r2SCAN meta-GGA predicts that an In_Zn center (site 1 of 3) in YbZn₁₁ (space group I4₁/amd) (sublattice concentration 1/22) has a unit cell dimension a of 10.55 Å, a lattice parameter c of 6.762 Å, an average nearest-neighbor distance at the 12-coordinate dopant site of 2.879 Å and a change in average atomic volume of 2.553 %. r2SCAN meta-GGA gives Ge substituting for Si (site 4 of 4) in Hf2PdNiSi4 (space group Pm) (1 in 16) a unit cell dimension a of 6.033 Å, a b lattice parameter of 3.047 Å, a lattice parameter c of 6.807 Å, an average nearest-neighbor distance at the 10-coordinate dopant site of 2.769 Å and a change in average atomic volume of 0.694 %.